Simulation summary

Calculations on a neutral H interstitial in Y2SnC (R-3m) (28-atom cell) with HSE06 yield a density of states within about 0.4 eV of the Fermi level of 0.259 states/eV per atom.
Calculations on V_Al^0 in hexagonal HfAuAl (P6_3/mmc, hexagonal) (supercell size: 36 atoms) with r2SCAN yield a density of states within about 0.4 eV of the Fermi level of 0.565 states/eV per atom.
Calculations on orthorhombic Sr2Au3Sn4Ge (C222, orthorhombic) with r2SCAN yield a density of states within about 0.4 eV of the Fermi level of 0.327 states/eV per atom.
Calculations on a neutral C vacancy (next to 4 Nb and 2 Ta) in TaNb3C2 (Pmn21) (24-atom cell) with PBEsol yield a density of states within about 0.4 eV of the Fermi level of 0.549 states/eV per atom.
Calculations on N substituting for O in anti-CdI2-type Ti2O (P-3m1) (25% N) with HISS yield a density of states within about 0.4 eV of the Fermi level of 0.213 states/eV per atom.
Calculations on Cd_Zn in trigonal BaZn2Bi2 (P-3m1, trigonal) (on 1 of 12 sublattice sites) with r2SCAN yield a density of states within about 0.4 eV of the Fermi level of 0.073 states/eV per atom.
Calculations on orthorhombic InAu2Bi (Pmmn, orthorhombic) with r2SCAN yield a density of states within about 0.4 eV of the Fermi level of 0.371 states/eV per atom.
With rev-vdW-DF2, we obtain for monoclinic Hf2Ti2GeSi7 (C2, monoclinic) a density of states within about 0.4 eV of the Fermi level of 0.339 states/eV per atom.